Simulation summary

At the LDA level, the PbCdTe₂ (112̄0) surface [R3̄m, rhombohedral] (t_film = 6.6 Å) (remark: doubtful: it includes the strain energy of another functional's geometry) shows a surface energy of 0.53 J m⁻².

According to LDA, a (112̄0) slab of molybdenum monocarbide (MoC) (thickness ~7 Å, Ge replacing the outermost C atoms) has a work function Φ of 4.91 eV.

According to PET-OMat-S (machine-learned potential), a substitutional Al impurity at the In site (AlIn) in YScInN₃ [Imm2, orthorhombic] (site fraction 1/5) has an energy of substitution of -1.99 eV.

At the PBEsol level, a substitutional N impurity at the C site (NC) (site 1 of 3) in ZrTa₅C₆ [P3̄m1, trigonal] (site fraction 1/24) shows a density of states within about 0.4 eV of the Fermi energy of 0.301 states/eV per atom.